Computed values

1. scission of surface-bound Ru(PF3)5 into surface-bound Ru(PF3)4 and PF3 on Ru(0001): harmonic transition-state theory on rev-vdW-DF2 (remark: this method missed its lab check on barriers; the saddle is mainly another motion than the bond's breaking) log10 of the rate constant of the forward reaction in s⁻¹ at 200 °C 6.7, log10 of the rate constant of the forward reaction in s⁻¹ at 300 °C 7.5, log10 of the rate constant of the forward reaction in s⁻¹ at 400 °C 8.1, 300 °C reverse rate constant per site at unit coverages, log10(k/s⁻¹) -16.9, log10 of the fraction of gas-phase collisions with the surface that lead to reaction at 300 °C -6.5
2. dissociation of adsorbed HCOOH into adsorbed COOH and H on F-precovered Mo(110) (10.7 F atoms per nm²), slab cell with a surface area of 1.12 nm²: harmonic transition-state theory on r²SCAN+rVV10//rev-vdW-DF2 (remark: the same calculation in rev-vdW-DF2 missed its lab check on clean surfaces' barriers; the layer rearranges into a higher form than its reference, and a lower one may exist; the layer has a lower arrangement that the search missed; the barrier may be too high, as the path starts above the reactants' lowest state) log10 of the rate constant of the forward reaction in s⁻¹ at 200 °C 9.1, log10 of the rate constant of the forward reaction in s⁻¹ at 300 °C 9.8, log10 of the rate constant of the forward reaction in s⁻¹ at 400 °C 10.3, 300 °C reverse rate constant per site at unit coverages, log10(k/s⁻¹) 3.9